According to HSE, CuHg₂GaS₄ in I4̄, no. 82 has a formation energy of -0.48 eV atom⁻¹. At the the study of a defect in DD-RSH-CAM (with r²SCAN+rVV10's lattice and size correction) level, a Ge atom occupying a Cd lattice site (Ge_Cd) in Ag₂CdSnTe₃S in Cm, no. 8 shows a donor level below the CBM (DD-RSH-CAM) of 0.68 eV and a DD-RSH-CAM depth of the defect's deepest level from the nearer band edge of 0.24 eV. At the HSE06 with spin-orbit coupling level, Sn3TeSe2 in P-3m1 shows a HSE06 band gap including spin–orbit coupling of 0.10 eV and a signed inversion gap at the HSE06 level (positive if normal, negative if inverted) of 0.22 eV. At the r²SCAN+rVV10 level, chalcopyrite CuGaSe2 in I-42d shows a magnetization M of 0.00 μB per atom. According to HSE, GdO(NO3) in Aem2 has a theoretical minimum direct band gap of 4.82 eV and a theoretical band gap including spin-orbit coupling of 4.70 eV. According to r²SCAN, hexagonal NiTe (remark: the magnetic order is undecided) has a largest site-resolved magnetic moment of 0.54 μB, a magnetization of 0.00 T, an absolute spin polarisation at the Fermi level of 0.00 % and an energy of the lowest non-ferromagnetic order relative to the ferromagnetic state of -3 meV per magnetic atom. At the HSE level, BiInO₄ in P2/c, no. 13 shows a theoretical minimum direct band gap of 1.16 eV and a theoretical band gap including spin-orbit coupling of 1.20 eV. At the HSE level, Ga₂Si₂O₇ in P2₁/c, no. 14 shows a theoretical minimum direct band gap of 5.86 eV and a theoretical band gap including spin-orbit coupling of 5.83 eV.